## AgInSeS in I2_12_12_1, orthorhombic
r²SCAN results
average bond length from S to its 4 closest atoms: 2.520 angstrom